According to DFT-r2SCAN, TaPd6Sb in P4/mmm has a density of states within about 0.2 eV of the Fermi energy of 0.561 states/eV per atom, a shear modulus (VRH average) of 59.57 GPa, an isotropic Young's modulus in the Voigt–Reuss–Hill (VRH) scheme of 160.9 GPa, an elastic stiffness coefficient c11 of 257.6 GPa, an elastic stiffness coefficient c12 of 151.0 GPa and an elastic stiffness coefficient c13 of 141.9 GPa.
According to DFT-r2SCAN, Pt3CuSn6 in R-3m has a density of states within about 0.2 eV of the Fermi energy of 0.313 states/eV per atom.
According to DFT (LDA), Nb2Cu in P63/mmc has a density of states within about 0.2 eV of the Fermi energy of 0.919 states/eV per atom.
According to rVV10, K2Sc2Bi2S in I4/mmm has a density of states within about 0.2 eV of the Fermi energy of 0.222 states/eV per atom.
At the r²SCAN+D3(BJ) level, Pd3Cu7 in C2/m (+2.4% uniaxial deformation along [001]) shows a density of states within about 0.2 eV of the Fermi energy of 0.306 states/eV per atom, a strain energy E_s of 3.503 meV per atom and a σ_uniaxial (tensile > 0) of 3.669 GPa.
According to r²SCAN+rVV10, TaW3Ir2 in Cmmm has a density of states within about 0.2 eV of the Fermi energy of 0.421 states/eV per atom.
At the r²SCAN+D3(BJ) level, Zr3Se5Te in R3 (-4.5% biaxial (0001) strain at constant perpendicular cell length) shows a density of states within about 0.2 eV of the Fermi energy of 0.109 states/eV per atom, a strain energy E_s of 48.11 meV per atom and a direction-averaged in-plane stress σ_ip (positive for tension) of -6.782 GPa.
According to DFT-PBEsol, Ir5NiCu4 in P3m1 has a density of states within about 0.2 eV of the Fermi energy of 1.095 states/eV per atom.
At the DFT-r2SCAN level, Ta3W3Ti2 in Immm shows a density of states within about 0.2 eV of the Fermi energy of 0.996 states/eV per atom.
At the DFT-r2SCAN level, PdNi2Si2 in I4/mmm shows a density of states within about 0.2 eV of the Fermi energy of 0.585 states/eV per atom.
At the DFT-PBEsol level, Y2TiAg6 in P6/mmm shows a density of states within about 0.2 eV of the Fermi energy of 0.930 states/eV per atom.
According to LAK, CoNiSi2 in P2_1 has a density of states within about 0.2 eV of the Fermi energy of 0.390 states/eV per atom.
At the DFT-HSE06 level, Ag4CuIn3 in P3m1 (+1.6% (11-20) biaxial strain) shows a density of states within about 0.2 eV of the Fermi energy of 0.233 states/eV per atom.
According to rev-vdW-DF2, SnSi2C2 in R3m has a density of states within about 0.2 eV of the Fermi energy of 0.146 states/eV per atom.
At the DFT-PBEsol level, Ni2Au in P-3m1 (lattice fixed to that of Rh2Au) shows a density of states within about 0.2 eV of the Fermi energy of 1.685 states/eV per atom, a mean magnitude of the group velocity on the Fermi surface of 2.088 10⁵ m/s, a degree of spin polarisation around E_F of -77.13 %, a shear modulus (VRH average) of 32.60 GPa, an isotropic Young's modulus in the Voigt–Reuss–Hill (VRH) scheme of 86.75 GPa and an elastic stiffness coefficient c11 of 179.9 GPa.
At the DFT (LDA) level, Ca2IrBiO6 in R-3 shows a density of states within about 0.2 eV of the Fermi energy of 0.593 states/eV per atom.
At the DFT-r2SCAN level, TiAl3-type VPt3 (+0.75% (100) biaxial strain) shows a density of states within about 0.2 eV of the Fermi energy of 0.762 states/eV per atom, a mean magnitude of the group velocity on the Fermi surface of 4.010 10⁵ m/s, a degree of spin polarisation around E_F of 42.82 %, a highest spin moment of any atom of 1.310 μ_B, a strain energy E_s of 1.669 meV per atom and a direction-averaged in-plane stress σ_ip (positive for tension) of 2.462 GPa. Measurements on unstrained VPt3 (phase not stated) find an ordered moment of 1 μB (for V, 1.7 K, atomically ordered).
According to TM, Ba2TcSe4 in I4/mmm has a density of states within about 0.2 eV of the Fermi energy of 0.641 states/eV per atom.
According to DFT-r2SCAN, LaRu2FeO6 in R3 (-1.2% (0001) biaxial strain) has a density of states within about 0.2 eV of the Fermi energy of 0.400 states/eV per atom, a degree of spin polarisation around E_F of -99.27 %, a highest spin moment of any atom of 3.926 μ_B, a strain energy E_s of 2.445 meV per atom and a direction-averaged in-plane stress σ_ip (positive for tension) of -2.728 GPa.
According to DFT-HSE06, ScTi2As in Cmcm has a density of states within about 0.2 eV of the Fermi energy of 0.336 states/eV per atom, a degree of spin polarisation around E_F of -25.45 % and a highest spin moment of any atom of 0.636 μ_B.
At the vdW-DF2 level, HfPtNi4 in F-43m (sheared by +2.25% between the [001] and [110] axes) shows a density of states within about 0.2 eV of the Fermi energy of 0.977 states/eV per atom.
At the SCAN level, NbHfB2 in Amm2 shows a density of states within about 0.2 eV of the Fermi energy of 0.327 states/eV per atom and a mean magnitude of the group velocity on the Fermi surface of 5.472 10⁵ m/s.
According to BEEF-vdW, YNi2Ga2 in Fddd has a density of states within about 0.2 eV of the Fermi energy of 0.731 states/eV per atom.
At the mBEEF level, MnCo4Al2In in Pmmm shows a density of states within about 0.2 eV of the Fermi energy of 0.480 states/eV per atom, a degree of spin polarisation around E_F of 26.89 % and a highest spin moment of any atom of 3.321 μ_B.
According to DFT-PBEsol, Hf2N in I41/amd (+2.4% uniaxial strain along [110], other dimensions held) has a density of states within about 0.2 eV of the Fermi energy of 0.437 states/eV per atom, a strain energy E_s of 8.464 meV per atom and a σ_uniaxial (tensile > 0) of 7.357 GPa.
At the r²SCAN+SOC level, Ru7Al3 in C2/m shows a density of states within about 0.2 eV of the Fermi energy of 0.706 states/eV per atom.
At the DFT-PBEsol level, CoPd in R-3m (at 3 GPa) shows a density of states within about 0.2 eV of the Fermi energy of 1.075 states/eV per atom, a mean magnitude of the group velocity on the Fermi surface of 3.614 10⁵ m/s, a degree of spin polarisation around E_F of -73.40 %, a highest spin moment of any atom of 1.871 μ_B, a MAE (positive for easy axis) of 0.144 meV per atom and a magnetocrystalline anisotropy constant K (K > 0 for an easy axis) of 1.834 MJ/m³. In experiments on CoPd (phase not stated) at ambient pressure, the ordered moment is 1.97 μB (for Co, neutron diffraction).
At the DFT (LDA) level, MgZn2 in C2/c (+1.5% biaxial (001) strain at constant perpendicular cell length) shows a density of states within about 0.2 eV of the Fermi energy of 0.273 states/eV per atom.
At the DFT-PBEsol level, GdHfN2 in R-3m shows a density of states within about 0.2 eV of the Fermi energy of 0.258 states/eV per atom, a mean magnitude of the group velocity on the Fermi surface of 7.272 10⁵ m/s, a degree of spin polarisation around E_F of -14.76 % and a highest spin moment of any atom of 6.730 μ_B.
At the OFR2 level, CePtSi in I4_1md (P = 1.5 GPa) shows a density of states within about 0.2 eV of the Fermi energy of 1.605 states/eV per atom.
At the OFR2 level, LaCoSb in I4_1md shows a density of states within about 0.2 eV of the Fermi energy of 1.089 states/eV per atom.
At the TPSS level, GeSiC2 in Pmm2 shows a density of states within about 0.2 eV of the Fermi energy of 0.256 states/eV per atom and a mean magnitude of the group velocity on the Fermi surface of 7.717 10⁵ m/s.